First-principles data

CuSiO3 (Pmma) by DFT-LDA (remark: not the ground state) -> maximum local spin moment 0.615 μ_B
HfTiS2Se2 (P3m1), P atom occupying a Se lattice site (P_{Se}) (next to 3 Hf), substitution level 1/8 by r²SCAN+D3(BJ) -> length of lattice vector a 3.582 Å, c-axis lattice parameter 11.66 Å, average bond length at the dopant site (3 nearest neighbors) 2.542 Å, lattice volume change on a per-atom basis -2.476 %
BiSb3SeSTe4, sheet by DFT (PBE) -> average electron effective mass 0.10 m_0
HfSiSe (100) (P4/nmm), film 3.6 angstroms in thickness by revPBE -> electron affinity 4.85 eV